First-principles data

rev-vdW-DF2 run on a-SiO2 (4.1 OH/nm²), band of the O-H stretch of OH bonded to Si (2 modes per cell) at the reacting site before the step O-H* + Si(nPr)(OMe)3 → O-Si(OMe)3* + C3H8, 1.5 nm² per periodic cell (remark: not checked against measurements; one small patch, and a learned potential made the glass) finished: infrared intensity (per cell, field normal to the surface) = 60 km/mol